Simulation summary

Calculations on [GaCl3(H2O)](aq) (tetrahedral shape, 2S + 1 = 1) with ωB97M-V/SMD//B3LYP-D4 with no outer waters yield a lowest Ga–Cl WBI of 0.85, a highest gallium–chlorine Wiberg bond order of 0.86 and a Wiberg bond index for Ga–O(aqua) of 0.39.